Computed values

| Crystal | Space group | Case | Theory | Minimum optical phonon frequency ω_min at the Γ point (imaginary modes negative) [cm^-1] |
|---|---|---|---|---|
| LaAgBi₂ intermetallic | P4/nmm, tetragonal | - | PBEsol | 39.76 |
| Bi₄Sb₂Se₃ | P3̄m1, trigonal | at the lattice parameters of Bi₄As₂Se₃ | rVV10 | 26.72 |
| Y₃RuZn₂ intermetallic | P4/mmm, tetragonal | - | PET-OMat-S (machine-learned potential) | 67.27 |
| NaCl-type GaTe | - | ε = -3% along [111], all other strain components zero | PET-OMat-S (machine-learned potential) | 80.81 |